Simulation summary

Calculations on ordered ZrSi0.5Ge0.5 in No. 47 with LDA yield a formation energy of -0.67 eV per atom.